Computed values

formula & space group & system & theory & remark & result & expt. \\
\hline
SrCa3Sn4O12 & Pm & In substituting for Sn (site 2 of 2), 1 in 8 & DFT-r2SCAN & - & a 5.582 Å; length of lattice vector b 7.969 Å; lattice constant c 5.722 Å; mean dopant–neighbour distance over the 6 closest atoms 2.139 Å; atomic volume change ΔΩ/Ω0 0.910 % & - \\
InGa₂P₃ & P-4m2 & - & DFT-r2SCAN & - & a 3.953 Å; lattice constant c 16.89 Å & - \\
Mg₃Sc₆O & R-3m & - & DFT-r2SCAN & - & a 9.709 Å; lattice constant c 15.80 Å & - \\
Ga3AlP3As & Pmm2 & O substituting for P (site 3 of 6), 1 in 12 & DFT-r2SCAN & - & a 3.878 Å; length of lattice vector b 3.870 Å; lattice constant c 21.71 Å; mean dopant–neighbour distance over the 4 closest atoms 2.129 Å; atomic volume change ΔΩ/Ω0 -2.538 % & - \\
InGaTe2 & P3m1 & Tl substituting for In (site 1 of 4), 8.33% Tl & HSE06+D3 & - & a 4.189 Å; lattice constant c 35.35 Å; mean dopant–neighbour distance over the 4 closest atoms 2.817 Å; atomic volume change ΔΩ/Ω0 -0.416 % & - \\
Ir₂Ni₅Ga & Fmmm & Al_Ga defect, 1 in 4 & DFT-r2SCAN & - & a 5.172 Å; length of lattice vector b 7.134 Å; lattice constant c 10.26 Å; mean dopant–neighbour distance over the 12 closest atoms 2.559 Å; atomic volume change ΔΩ/Ω0 -0.084 % & - \\
Mg₄ScRh₅ & P4/mmm & Al_Mg defect (next to 5 Mg, 8 Rh and 1 Sc), 1 in 16 & DFT-r2SCAN & - & a 3.123 Å; lattice constant c 15.40 Å; mean dopant–neighbour distance over the 14 closest atoms 2.834 Å; atomic volume change ΔΩ/Ω0 -0.590 % & - \\
Cu₂AlS₃ & Cc & - & DFT-r2SCAN & - & a 6.454 Å; length of lattice vector b 11.16 Å; lattice constant c 6.403 Å & - \\
Y₂CrMnO₆ & P2₁/c & - & DFT-HSE06 & not the ground state & a 5.287 Å; length of lattice vector b 5.658 Å; lattice constant c 9.021 Å; density 5.740 g/cm^3; mean distance to the closest neighbouring atom 2.004 Å; β (conventional cell) 125.3 deg & - \\
MgAu₂F₈ & C2/m & - & HSE06+D3 & - & a 8.938 Å; length of lattice vector b 6.474 Å; lattice constant c 5.465 Å; density 6.104 g/cm^3; mean distance to the closest neighbouring atom 1.928 Å; β (conventional cell) 101.1 deg & - \\
CaGa4O7 & C2/c & Sn substituting for Ga (site 1 of 2), 1 in 8 & DFT-r2SCAN & - & a 13.60 Å; length of lattice vector b 9.354 Å; lattice constant c 5.626 Å; mean dopant–neighbour distance over the 4 closest atoms 2.067 Å; atomic volume change ΔΩ/Ω0 4.533 % & - \\
Te₄O₉ & R-3 & Cu_Te defect (6-fold site), 1 in 8 & r2SCAN+rVV10 & - & a 9.275 Å; lattice constant c 14.05 Å; mean dopant–neighbour distance over the 6 closest atoms 1.904 Å; atomic volume change ΔΩ/Ω0 -3.404 % & - \\
Cr23C6-type Fe23B6 & Fm-3m & - & DFT-PBEsol & - & a 10.45 Å & a = 10.67 Å (cubic) \\
Pd5Au2Cu & I4/mmm & Pt substituting for Pd (next to 4 Au and 8 Pd), 1 in 20 & DFT-r2SCAN & - & a 5.520 Å; lattice constant c 7.978 Å; mean dopant–neighbour distance over the 12 closest atoms 2.781 Å; atomic volume change ΔΩ/Ω0 0.067 % & - \\
Po₂As₂Se & C2/m & - & r2SCAN+D3(BJ) & - & a 6.982 Å; length of lattice vector b 4.033 Å; lattice constant c 10.10 Å; density 7.759 g/cm^3; mean distance to the closest neighbouring atom 2.851 Å; mean nearest-neighbour (NN) distance of arsenic for a coordination number of 6 2.856 Å & - \\
TaMoSe2Te2 & P3m1 & As substituting for Te (site 1 of 4), 1 in 12 & rVV10 & - & a 3.541 Å; lattice constant c 26.95 Å; mean dopant–neighbour distance over the 3 closest atoms 2.596 Å; atomic volume change ΔΩ/Ω0 -1.183 % & - \\